hybrid DFT (HSE06) run on NiAg2In intermetallic (space group #139) finished: atomic volume = 16.6 Å³ per atom
HISS+SOC run on cesium hexafluorobromate (space group #166) finished: calculated VBM–CBM gap = 5.66 eV
DFT (r2SCAN) run on Sc2Se2Te (space group #71) finished: S-wave velocity of the polycrystalline material = 2.581 km/s, Debye temperature derived from elastic moduli = 283.3 K
DFT (r2SCAN) run on YScAu2Ge2 (yttrium scandium gold germanide) (space group #156), +1.6% (0001) biaxial strain, out-of-plane dimension fixed (remark: doubtful: the average over energy may be far from the value at the Fermi level itself, and can even change the other way) finished: density of electronic states g(E) within roughly 0.2 eV on either side of the Fermi level = 0.284 states/eV per atom
AM05 run on CaGa2N4Si (space group #121) finished: calculated VBM–CBM gap = 1.87 eV
hybrid DFT (HSE06) run on CN (space group #58), (010) biaxial strain, ε = -4.5% finished: atomic volume = 5.7 Å³ per atom
DFT (r2SCAN) run on LaTiAu2Ga intermetallic (space group #119) finished: atomic volume = 21.3 Å³ per atom
DFT (r2SCAN) run on MgCdSeS (space group Pc) finished: formation energy = -1.10 eV/atom
PBE0@PBE run on BGaNP (space group #156) finished: calculated VBM–CBM gap = 2.02 eV
DFT (r2SCAN) run on BiI2LaO2 (space group #99) finished: hole effective mass (harmonic mean over directions) = 0.738 mₑ
PET-MAD-S 1.6 (machine-learned potential) run on AlBGaP3 (space group #20) finished: K0 = 101 GPa
DD-PBE0 run on K3AgCl4 (potassium silver chloride) (space group #65) finished: calculated minimum direct band gap = 6.614 eV
DFT (r2SCAN) run on WMoVC3 (space group P-6) finished: atomic volume = 10.0 Å³ per atom
PET-OMAD-S (machine-learned potential) run on HfIrAu2 intermetallic (space group #123) finished: K0 = 206 GPa
GLLB-SC run on Rb2PtSe2 (rubidium platinum selenide) (space group #71), (100) biaxial strain, ε = +2.4% finished: calculated minimum direct band gap = 2.588 eV
hybrid DFT (HSE06) run on Mo2Ag2Cu intermetallic (space group #107) finished: lowest ω_opt(Γ) (< 0 if imaginary) = 76.63 cm⁻¹
hybrid DFT (HSE06) run on Nb3Se2 (niobium selenide) (space group #139) (remark: doubtful: it includes the strain energy of another functional's geometry) finished: formation energy = -0.71 eV/atom
SOGGA run on MgBe2ZnS4 (space group P-42m), +2% biaxial strain in the (001) plane finished: E(ε) − E(0) = 4.200 meV atom⁻¹, avg. in-plane stress (+ = tension) = 1.979 GPa
hybrid DFT (HSE06) run on Ba2AuP (space group Fm-3m) finished: calculated minimum direct band gap = 1.308 eV
vdW-DF-cx run on PdNi3Si4 (space group Amm2), +1% biaxial strain in the (100) plane finished: calculated VBM–CBM gap = 0.00 eV
DFT-PBEsol run on Ag3Zn intermetallic (space group #139) finished: intrinsic resistivity at 300 K = 3.9 μΩ cm
DFT (r2SCAN) run on SrLiAs (strontium lithium arsenide) (space group #194) finished: calculated minimum direct band gap = 1.743 eV
HISS run on Nb3Co2Cu intermetallic (space group #164), -1% [11-20] uniaxial strain finished: density of electronic states g(E) within roughly 0.2 eV on either side of the Fermi level = 0.488 states/eV per atom, E(ε) − E(0) = 1.233 meV atom⁻¹, uniaxial tensile stress (negative in compression) = -2.775 GPa
DFT-PBEsol run on BaAl2O4 (space group C2) finished: formation energy = -3.08 eV/atom [measured: BaAl2O4 (P63): formation enthalpy = -2326 kJ/mol]